Simulation summary

* RhBiTe [P2_13]: r²SCAN ΔH_f -0.4 eV atom⁻¹